DFT results

glassy Y2Si2O7, one H2O molecule, at one cell's bottleneck, in a ring of 3 Y, 3 Si and 6 O atoms, centred 1.67 Å from the nearest atom of the undisturbed glass, closest contact H to O 1.72 Å, at the transition state by r2SCAN+rVV10 (remark: a learned potential made the glass; for the intact gas, which may also react with the glass; a lower path may be missing) -> harmonic wavenumber of the guest with the glass held still (highest mode) 3750 cm-1, harmonic wavenumber of the guest with the glass held still (2nd highest mode) 3400 cm-1, harmonic wavenumber of the guest with the glass held still (3rd highest mode) 1610 cm-1, harmonic wavenumber of the guest with the glass held still (4th highest mode) 760 cm-1, harmonic wavenumber of the guest with the glass held still (5th highest mode) 700 cm-1, harmonic wavenumber of the guest with the glass held still (6th highest mode) 460 cm-1
glassy As2Se3, one CO2 molecule, at the saddle point of the hop through one cell's limiting aperture, centered 1.16 Å from the closest atom of the undeformed glass, nearest contact O–As 2.84 Å by r2SCAN+rVV10 (remark: a learned potential made the glass) -> harmonic wavenumber of the guest with the glass held still (7th highest mode) 140 cm-1, harmonic wavenumber of the guest with the glass held still (8th highest mode) 70 cm-1
amorphous GeSe, one He atom, at one cell's lowest site, centred 2.75 Å from the nearest atom of the undisturbed glass, closest contact He to Se 2.82 Å, at rest by r2SCAN+rVV10 (remark: a learned potential made the glass) -> harmonic wavenumber of the guest with the glass held still (highest mode) 300 cm-1, harmonic wavenumber of the guest with the glass held still (2nd highest mode) 240 cm-1, harmonic wavenumber of the guest with the glass held still (3rd highest mode) 160 cm-1
glassy HfO2, one triplet O2 molecule, at one cell's bottleneck, in a ring of 4 Hf and 4 O atoms, centred 1.64 Å from the nearest atom of the undisturbed glass, closest contact O to O 2.11 Å, at the transition state by r2SCAN+rVV10 (remark: a learned potential made the glass; bonds of the glass change; the search can miss sites where the gas takes an electron or reacts; for the intact gas, which may also react with the glass; the gas is partly an ion, which semilocal DFT favours; some of the gas's spin passes to the glass; a lower path may be missing) -> harmonic wavenumber of the guest with the glass held still (highest mode) 1130 cm-1, harmonic wavenumber of the guest with the glass held still (2nd highest mode) 430 cm-1, harmonic wavenumber of the guest with the glass held still (3rd highest mode) 330 cm-1, harmonic wavenumber of the guest with the glass held still (4th highest mode) 260 cm-1, harmonic wavenumber of the guest with the glass held still (5th highest mode) 220 cm-1
amorphous Hf2Si2O5N2, one Ar atom, at one cell's lowest site, centred 2.55 Å from the nearest atom of the undisturbed glass, closest contact Ar to O 2.77 Å, at rest by r2SCAN+rVV10 (remark: a learned potential made the glass) -> harmonic wavenumber of the guest with the glass held still (highest mode) 240 cm-1, harmonic wavenumber of the guest with the glass held still (2nd highest mode) 150 cm-1, harmonic wavenumber of the guest with the glass held still (3rd highest mode) 140 cm-1
hydrogenated amorphous silicon, with 10% H (modelled as H12Si108), one Xe atom, at one cell's bottleneck, in a ring of 12 Si atoms, centred 2.44 Å from the nearest atom of the undisturbed glass, closest contact Xe to Si 2.78 Å, at the transition state by r2SCAN+rVV10 (remark: a learned potential made the glass; one of the path's saddles is unconfirmed, so the barrier may be too low; a lower path may be missing) -> harmonic wavenumber of the guest with the glass held still (highest mode) 180 cm-1, harmonic wavenumber of the guest with the glass held still (2nd highest mode) 150 cm-1
glassy GeSe2, one CO molecule, at rest in the lowest-energy site of one cell, centered 3.41 Å from the nearest atom of the pristine glass, shortest contact C–Se 3.16 Å by r2SCAN+rVV10 (remark: a learned potential made the glass) -> harmonic wavenumber of the guest with the glass held still (highest mode) 2160 cm-1, harmonic wavenumber of the guest with the glass held still (2nd highest mode) 180 cm-1, harmonic wavenumber of the guest with the glass held still (3rd highest mode) 100 cm-1, harmonic wavenumber of the guest with the glass held still (4th highest mode) 80 cm-1, harmonic wavenumber of the guest with the glass held still (5th highest mode) 70 cm-1, harmonic wavenumber of the guest with the glass held still (6th highest mode) 50 cm-1
glassy La2Si2O7, one triplet O2 molecule, at one cell's bottleneck, in a ring of 4 La and 4 O atoms, centred 1.38 Å from the nearest atom of the undisturbed glass, closest contact O to O 2.40 Å, at the transition state by r2SCAN+rVV10 (remark: a learned potential made the glass; bonds of the glass change; the search can miss sites where the gas takes an electron or reacts) -> harmonic wavenumber of the guest with the glass held still (highest mode) 1420 cm-1, harmonic wavenumber of the guest with the glass held still (2nd highest mode) 310 cm-1, harmonic wavenumber of the guest with the glass held still (3rd highest mode) 260 cm-1, harmonic wavenumber of the guest with the glass held still (4th highest mode) 210 cm-1, harmonic wavenumber of the guest with the glass held still (5th highest mode) 190 cm-1
amorphous Zr2Al2O7, one H2 molecule, at one cell's lowest site, centred 1.21 Å from the nearest atom of the undisturbed glass, closest contact H to Al 2.09 Å, at rest by r2SCAN+rVV10 (remark: a learned potential made the glass; bonds of the glass change; for the intact gas, which may also react with the glass) -> harmonic wavenumber of the guest with the glass held still (highest mode) 4200 cm-1, harmonic wavenumber of the guest with the glass held still (2nd highest mode) 960 cm-1, harmonic wavenumber of the guest with the glass held still (3rd highest mode) 700 cm-1, harmonic wavenumber of the guest with the glass held still (4th highest mode) 650 cm-1, harmonic wavenumber of the guest with the glass held still (5th highest mode) 480 cm-1, harmonic wavenumber of the guest with the glass held still (6th highest mode) 360 cm-1
glassy Si2N2O, one N2 molecule, at one cell's bottleneck, in a ring of 7 Si, 5 N and 2 O atoms, centred 1.54 Å from the nearest atom of the undisturbed glass, closest contact N to O 2.27 Å, at the transition state by r2SCAN+rVV10 (remark: a learned potential made the glass; for the intact gas, which may also react with the glass) -> harmonic wavenumber of the guest with the glass held still (highest mode) 2400 cm-1, harmonic wavenumber of the guest with the glass held still (2nd highest mode) 480 cm-1, harmonic wavenumber of the guest with the glass held still (3rd highest mode) 330 cm-1, harmonic wavenumber of the guest with the glass held still (4th highest mode) 260 cm-1, harmonic wavenumber of the guest with the glass held still (5th highest mode) 230 cm-1
amorphous SiOₓ with x = 1.75 (modelled as Si40O70), one N2 molecule, at one cell's lowest site, centred 3.23 Å from the nearest atom of the undisturbed glass, closest contact N to O 3.11 Å, at rest by r2SCAN+rVV10 (remark: the glass is a bond-switching model) -> harmonic wavenumber of the guest with the glass held still (highest mode) 2490 cm-1, harmonic wavenumber of the guest with the glass held still (2nd highest mode) 130 cm-1, harmonic wavenumber of the guest with the glass held still (3rd highest mode) 90 cm-1, harmonic wavenumber of the guest with the glass held still (4th highest mode) 80 cm-1, harmonic wavenumber of the guest with the glass held still (5th highest mode) 60 cm-1, harmonic wavenumber of the guest with the glass held still (6th highest mode) 40 cm-1